DFT results

elementary step AlHI* → AlI* + H* on the Al-terminated (110) surface of γ-TiAl / RPBE//rev-vdW-DF2 (remark: no saddle, as the path falls straight to the products) / maximum energy along the proposed reaction path, relative to the adsorbed reactant: 0.16 eV
the reaction Al(CH3CH(CH2)CH3)3* → Al(CH3CH(CH2)CH3)2* + CH3CH(CH2)CH3* on Al/Ir-terminated IrAl(110) / RPBE//rev-vdW-DF2 (remark: no saddle, as the path falls straight to the products; the reactant is unbound in this method, so this means little; the top lies below the separated reactants or products) / maximum energy along the proposed reaction path, relative to the adsorbed reactant: -0.25 eV